{"formula": "an isolated pair of neutral Cs atoms", "case": "lowest electronic state found, classical scattering by the repulsive part of the potential, by centre-of-mass energy", "xc": "scalar-relativistic ωB97M-V", "remark": "not checked against measurements", "momentum transfer cross-section σmt at a collision energy of 100 eV [Å²]": 7.25, "momentum transfer cross-section σmt at a collision energy of 300 eV [Å²]": 4.24, "momentum transfer cross-section σmt at a collision energy of 1000 eV [Å²]": 2.23, "momentum transfer cross-section σmt at a collision energy of 3000 eV [Å²]": 1.16}
{"formula": "an isolated pair of neutral Zr and Cs atoms", "case": "lowest electronic state found, classical scattering by the repulsive part of the potential, by centre-of-mass energy", "xc": "scalar-relativistic PBE0", "remark": "not checked against measurements", "momentum transfer cross-section σmt at a collision energy of 100 eV [Å²]": 5.92, "momentum transfer cross-section σmt at a collision energy of 300 eV [Å²]": 3.64, "momentum transfer cross-section σmt at a collision energy of 1000 eV [Å²]": 1.94, "momentum transfer cross-section σmt at a collision energy of 3000 eV [Å²]": 1.03}
{"formula": "two-atom system of uncharged Mo and La in free space", "case": "CM-frame energies, classical scattering off the repulsive wall of the lowest electronic state found", "xc": "scalar-relativistic r2SCAN", "remark": "not checked against measurements", "momentum transfer cross-section σmt at a collision energy of 100 eV [Å²]": 5.19, "momentum transfer cross-section σmt at a collision energy of 300 eV [Å²]": 3.45, "momentum transfer cross-section σmt at a collision energy of 1000 eV [Å²]": 1.94, "momentum transfer cross-section σmt at a collision energy of 3000 eV [Å²]": 1.06}
{"formula": "two-atom system of uncharged P and Au in free space", "case": "CM-frame energies, classical scattering off the repulsive wall of the lowest electronic state found", "xc": "scalar-relativistic LDA", "remark": "not checked against measurements", "momentum transfer cross-section σmt at a collision energy of 100 eV [Å²]": 3.98, "momentum transfer cross-section σmt at a collision energy of 300 eV [Å²]": 2.55, "momentum transfer cross-section σmt at a collision energy of 1000 eV [Å²]": 1.37, "momentum transfer cross-section σmt at a collision energy of 3000 eV [Å²]": 0.694}